Formula & Symmetry & System & Method & Remark & Result \\
\hline
orthorhombic Sc4O4S3 (100) surface & Amm2 & - & band alignment in G0W0 (on r2SCAN's bands) & a learned potential puts a cut that couldn't be used 0.09 J/m² lower & G₀W₀ ionisation potential (IP) 6.19 eV; E_vac − E_CBM (G_0W_0) 3.25 eV; G₀W₀ hole barrier Φ_h from Si at the lowest-energy surface 0.26 eV; quasiparticle barrier height min(Φ_e, Φ_h) from Si at the G_0W_0 level 0.26 eV; G0W0 electron injection barrier from Si at the most stable facet 1.37 eV \\
cubic Pb6GeO8 (110) surface & F-43m & - & band alignment in G0W0 (on r2SCAN's bands) & - & G₀W₀ ionisation potential (IP) 6.39 eV; E_vac − E_CBM (G_0W_0) 2.70 eV; G₀W₀ VBO for holes coming from rutile TiO2 -1.78 eV; G₀W₀ limiting barrier height for carriers from rutile TiO2 -1.78 eV; CBO vs rutile TiO2 (G0W0, most stable facet) 2.08 eV \\
zinc-blende BeS & F-43m & (110) surface & band alignment in G0W0 (on r2SCAN's bands) & - & G₀W₀ ionisation potential (IP) 7.87 eV; depth of the G0W0 conduction band minimum below the vacuum level at the most stable surface 3.00 eV \\
orthorhombic V2Zn3O8 (130) surface & Cmce & - & band alignment in G0W0 (on r2SCAN's bands) & about 0.3 eV less on a face of like energy & G₀W₀ ionisation potential (IP) 9.31 eV; depth of the G0W0 conduction band minimum below the vacuum level at the most stable surface 4.60 eV \\
scheelite-type MoSrO4 (001) surface & I41/a & - & band alignment in G0W0 (on r2SCAN's bands) & - & G₀W₀ ionisation potential (IP) 8.65 eV; E_vac − E_CBM (G_0W_0) 2.47 eV; CBM energy above the H⁺/H₂ redox level at pH 7 (G₀W₀) 1.56 eV; G0W0 driving force for oxygen evolution at pH 7 3.39 eV; min(HER margin, OER margin) at pH = 7 (G0W0, lowest-energy facet) 1.56 eV \\
cubic ordered Mg0.75Hg0.25Te (110) surface & P-43m & against: ZnTe & band alignment in G0W0 (on r2SCAN's bands) & - & G₀W₀ ionisation potential (IP) 6.82 eV; E_vac − E_CBM (G_0W_0) 4.34 eV; ΔE_c relative to ZnTe (G0W0) -0.80 eV; G0W0 valence band offset (hole barrier) from ZnTe 0.64 eV; limiting energy barrier from ZnTe calculated with one-shot GW -0.80 eV \\
tetragonal Sc2Sr3O6 (001) surface & I4/mmm & - & band alignment in G0W0 (on r2SCAN's bands) & about 0.5 eV more on a face of like energy & G₀W₀ ionisation potential (IP) 5.90 eV; depth of the G0W0 conduction band minimum below the vacuum level at the most stable surface 1.21 eV \\
RbSbF6 & R-3 & (11-20) surface & band alignment in G0W0 (on r2SCAN's bands) & - & G₀W₀ ionisation potential (IP) 13.13 eV; depth of the G0W0 conduction band minimum below the vacuum level at the most stable surface 2.66 eV \\
orthorhombic MgB4 (210) surface & Pnma & - & band alignment in G0W0 (on r2SCAN's bands) & about 1.6 eV less on a face of like energy & G₀W₀ ionisation potential (IP) 4.30 eV; depth of the G0W0 conduction band minimum below the vacuum level at the most stable surface 3.51 eV \\
ScGa3N4 & Cm & (11-1) surface & band alignment in G0W0 (on r2SCAN's bands) & from the mean of two faces 2.2 eV apart & G₀W₀ ionisation potential (IP) 6.26 eV; E_vac − E_CBM (G_0W_0) 2.71 eV \\
rhombohedral Sb3AsS6 (0001) surface & R3m & - & band alignment in G0W0 (on r2SCAN's bands) & - & G₀W₀ ionisation potential (IP) 6.06 eV; depth of the G0W0 conduction band minimum below the vacuum level at the most stable surface 5.43 eV \\
rhombohedral SbSiTe3 (0001) surface & R-3 & - & band alignment in G0W0 (on r2SCAN's bands) & - & G₀W₀ ionisation potential (IP) 5.28 eV; depth of the G0W0 conduction band minimum below the vacuum level at the most stable surface 4.27 eV \\